First-principles data

formula & theory & remark & result \\
\hline
VCoSi on GaN(000-1) & r2SCAN with HSE06 band edges & this method failed its lab check & Φ$_{Bn}$ 0.83 eV; Φ$_{Bp}$ 2.32 eV \\
interface of Zn$_{0.6875}$Mg$_{0.3125}$O with ZnO on GaN(0001) & HSE06 + SOC & - & conduction band discontinuity ΔE$_c$ (positive if higher in ZnO) -0.439 eV; theoretical band gap of Zn0.6875Mg0.3125O 3.141 eV; theoretical band gap of ZnO 2.459 eV \\
ZrNi in contact with β-Ga$_2$O$_3$(100) & r2SCAN with HSE06 band edges & this method failed its lab check & Φ$_{Bn}$ 0.27 eV; Φ$_{Bp}$ 3.92 eV \\
InTaO$_4$($\bar{1}$11) (wolframite structure)/In(101) interface & r2SCAN+rVV10 with HSE06 band edges & - & Φ$_{Bn}$ 1.70 eV \\